First-principles data

crystal; case; functional; remark; result
CF3COOH precursor or reactant on a dried a-SiO2 film surface with strained, exposed Si and 1.4 free OH/nm²; coverage 0.69 per nm², intact; r2SCAN+rVV10; "this method missed its lab check; one small patch, and a learned potential made the glass; the surface is metastable, as it has a lower form; at best metastable, as a reacted form is lower in r2SCAN+rVV10"; E_ads (negative for stable adsorption) -1.04 eV
adsorbed CH3CHNCH3 on the Si-terminated (011) facet of IrSi (axes chosen so that b < a < c); -; optB88-vdW//rev-vdW-DF2; the same calculation in rev-vdW-DF2 missed its lab check; "adsorption energy (negative values indicate binding) -1.70 eV; E_f [CH4(g)/NH3(g)/H2(g) reference] 1.71 eV"
H2S on Ge(100)(2×1) with a single SH and a single H on each dimer, the SH groups aligned on one side of the row; coverage 0.78 per nm², intact; r2SCAN+rVV10; not checked against measurements; E_ads (negative for stable adsorption) -0.26 eV
Ru(EtCp)(dmpd) adsorbed on Ru(0001) precovered with 7.5 O per nm²; 1.59 nm² cell, dmpd: 2,4-dimethylpentadienyl; r2SCAN+rVV10//rev-vdW-DF2; the same calculation in rev-vdW-DF2 missed its lab check on clean surfaces; "adsorption energy (negative values indicate binding) -1.78 eV; ΔΔE_ads vs. clean surface (positive = weaker binding) 0.15 eV"